Calculated properties

| compound | space group | system | theory | remark | result |
|---|---|---|---|---|---|
| ordered In0.5Ga0.5BN2 | I-42m | ε_[001] = +0.8%, uniaxial | HSE06 | - | calculated smallest direct gap 3.230 eV |
| ZrTaSnS6 | P3m1 | lattice parameters set to ZrTaSnSe6 values | rVV10 | - | calculated band gap 0.00 eV |
| CsLaTeSe | R3m | - | PET-MAD-S 1.6 (machine-learned potential) | - | volume 39.7 Å³/atom |
| Al6AsPS4 | C2/m | lattice parameters set to Sc6AsPS4 values | r²SCAN | without LO-TO splitting | highest zone-center phonon frequency 338 cm-1 |
| ZnMoN2 | P6_3mc | (10-10) in-plane biaxial strain of +2% | PBEsol | - | calculated band gap 0.00 eV |
| ordered Zr0.5Ti0.5PtSi | P-4m2 | - | MACE-MPA-0+D3(BJ) (machine-learned potential) | - | formation energy -0.96 eV/atom |
| Pb3HgSTe3 | R3m | - | PBEsol | doubtful: the cell is unstable against strain in DFT | elastic constant C11 63.34 GPa; elastic constant C12 51.34 GPa; elastic constant C13 41.09 GPa; elastic constant C33 65.56 GPa; elastic constant C44 -11.30 GPa |
| MgAgBi | P4/nmm | - | WC | - | volume 23.5 Å³/atom |
| BaTl2Te4 | Cccm | - | HSE06 | - | volume 39.5 Å³/atom |
| SrNb2Pt2 | I4/mmm | - | HISS | - | calculated band gap 0.00 eV |
| ordered TiTaSe0.5S0.5 | Imma | - | r2SCAN+D3(BJ) | - | density of states within about 0.4 eV of the Fermi level 0.518 states/eV per atom; highest zone-centre vibration of the computed cell 345.0 cm⁻¹; energy of mixing from TiTaSe and TiTaS in the P4/nmm structure 5.544 meV/atom |
| In4BP5 | R3m | - | HSE06 | doubtful | calculated band gap 0.37 eV |
| Cd2ZnTe3 | Imm2 | - | HSE06 | - | calculated band gap 1.66 eV |
| AgCuMgSnTe4 | I-4 | ε_[001] = +1%, uniaxial | evGW0@r2SCAN | - | calculated smallest direct gap 0.639 eV |
| AuGeP | R3m | - | BEEF-vdW | - | lowest optical phonon at the zone centre (negative if imaginary) 82.22 cm⁻¹ |
| ScTiFe2Re2 | Imm2 | - | MACE-MPA-0 (machine-learned potential) | - | bulk modulus 184 GPa |